Task: estimate the LDA result for the (010) surface of CuNiSbS3 (space group P212121) (3.7 Å film).
Answer: ionization potential 5.26 eV

Q: What does rVV10 give for an atomically thin sheet of YGaI4 (space group C2/m) (1 layer)?
A: The ionization potential is 5.62 eV.

Q: What does OFR2 give for Ba incorporated on the Sr sublattice (Ba_Sr) (14-fold site) in Sr5Al6 (space group P-6m2) (1 in 20) (remark: doubtful: it includes the strain energy of another functional's geometry)?
A: The substitution energy is 0.05 eV.

Task: estimate the r2SCAN+D3(BJ)-ATM result for SrCuTeO6 (space group P312).
Answer: density of states within about 0.4 eV of the Fermi level 0.286 states/eV per atom, spin polarisation near the Fermi level 92.15 % and largest spin moment on one atom 0.543 μB

Task: estimate the DD-PBE0 result for Br substituting for Se (next to 2 Ag, 3 Ca and 1 Y) in Ca2YAgSe4 (space group P2/m) (1 in 16).
Answer: calculated gap between filled and empty levels 0.000 eV

Task: estimate the r2SCAN+SOC result for Ge substituting for Al in PtPdAgAl (space group P4mm) (1 in 8).
Answer: density of states within about 0.4 eV of the Fermi level 0.265 states/eV per atom

Task: estimate the optB88-vdW result for the (101) surface of Ti4WGe3 (space group I4/mcm) (9.0 Å film).
Answer: work function 4.13 eV

Q: What does HSEsol give for a neutral missing Nb atom (v_Nb) (site 2 of 2) in HfNb2TiO8 (space group Pm) (24-atom cell)?
A: The density of states within about 0.4 eV of the Fermi level is 0.361 states/eV per atom.

Q: What does PBEsol give for HfTiPd4Al2 (space group P-6m2)?
A: The volume is 16.0 Å³ per atom.

Q: What does r2SCAN+rVV10 give for Mg substituting for Al in In3GaAl2N6 (space group C2) (1 in 8)?
A: The calculated widest gap near the Fermi level is 1.399 eV and the calculated gap between filled and empty levels is 0.000 eV.

Q: What does r²SCAN give for FeCr2Se4 (space group C2/m)?
A: The volume is 19.8 Å³ per atom.

Task: estimate the HSE06 result for a (100) slab of CaAgCuSi2 (space group I-4m2) (6.2 Å film).
Answer: calculated band gap 0.00 eV

Task: estimate the r2SCAN+D3(BJ) result for TiBr2 (titanium dibromide) (space group C2/m).
Answer: lattice constant a 13.63 Å, lattice constant b 3.408 Å and lattice constant c 6.157 Å

Q: What does r²SCAN give for a (110) slab of RhCo4Al5 (space group P4/mmm) (8.1 Å film)?
A: The work function is 4.93 eV.

Q: What does PBEsol give for a neutral Sb vacancy (site 5 of 6) in InAl5Sb6 (space group Pm) (24-atom cell, from the pure elements)?
A: The defect formation energy is 3.27 eV.

Q: What does r²SCAN give for the (110) surface of Sc3PdNi2 (space group P4/mmm) (9.0 Å film)?
A: The calculated band gap is 0.00 eV.

Task: estimate the PET-OMAD-S (machine-learned potential) result for K2NaH3Cl6 (space group C2/m).
Answer: transverse speed of sound in a polycrystal 1.400 km/s and elastic Debye temperature 155.9 K

Q: What does PBEsol give for Ba8CuGa2 (space group C2/m)?
A: The density of states within about 0.4 eV of the Fermi level is 1.007 states/eV per atom, the shear modulus (Hill average) is 8.71 GPa, the Young's modulus (Hill average) is 21.99 GPa and the Poisson's ratio (Hill average) is 0.262.

Task: estimate the r²SCAN result for a neutral missing Bi atom (v_Bi) in Rh2AsBi (space group P21/c) (32-atom cell).
Answer: mean outward shift of the defect site's first shell of neighbours 0.061 Å and largest shift of a host atom 0.128 Å

Q: What does LAK give for I incorporated on the S sublattice (I_S) (site 2 of 3) in ordered PbS0.875Se0.125 (space group Cmmm) (1 in 14) (remark: doubtful: it includes the strain energy of another functional's geometry)?
A: The substitution energy is 1.11 eV.

Q: What does PBEsol give for Mn incorporated on the Co sublattice (Mn_Co) in Co2AuS4 (space group I41/amd) (1 in 8)?
A: The density of states within about 0.4 eV of the Fermi level is 0.452 states/eV per atom, the spin polarisation near the Fermi level is -3.61 %, the net spin moment of the cell is 2.418 μB and the largest spin moment on one atom is 2.456 μB.

Task: estimate the HSE06 result for NaInTiF6 (space group P312) (remark: doubtful: two programs disagree under PBEsol).
Answer: lattice constant c 5.739 Å

Task: estimate the r²SCAN result for Si incorporated on the In sublattice (Si_In) in ordered In0.5Ga0.5Sb (space group C222) (1 in 8).
Answer: density of states within about 0.4 eV of the Fermi level 0.393 states/eV per atom

Task: estimate the HSE06 result for Ba4SbI5 (space group C2/m).
Answer: calculated band gap 2.07 eV

Task: estimate the HSE06 result for Li6NCl3 (space group P-3m1).
Answer: calculated widest gap near the Fermi level 3.252 eV and calculated gap between filled and empty levels 3.252 eV

Q: What does PBEsol+DMFT give for a neutral missing Sc atom (v_Sc) (15-fold site) in Sc3PdO (space group Cmcm) (30-atom cell)?
A: The largest lasting moment of a d shell in the paramagnet is 0.012 μB and the largest instantaneous moment of a d shell is 0.775 μB.

Q: What does r2SCAN+SOC give for Ag substituting for Hg in BeHgS2 (space group P-4m2) (1 in 8)?
A: The substitution energy is 0.67 eV.

Q: What does PET-MAD-S 1.6 (machine-learned potential) give for Hf4GePN2 (space group P-6m2) (remark: without LO-TO splitting)?
A: The top optical phonon is 494 cm⁻¹.

Task: estimate the PBEsol result for As incorporated on the Se sublattice (As_Se) (next to 1 Be) in MgBeSe2 (space group Cm) (1 in 24).
Answer: substitution energy 2.60 eV

Task: estimate the r²SCAN result for a neutral missing Ir atom (v_Ir) in Ca2IrSi (space group R3m) (28-atom cell).
Answer: density of states within about 0.4 eV of the Fermi level 0.691 states/eV per atom

Task: estimate the PBEsol result for an atomically thin sheet of CoCl3 (cobalt(III) chloride).
Answer: ionization potential 6.41 eV

Q: What does r²SCAN give for a (11-20) slab of MgCdSSe (space group P3m1) (4.2 Å film)?
A: The ionization potential is 6.57 eV.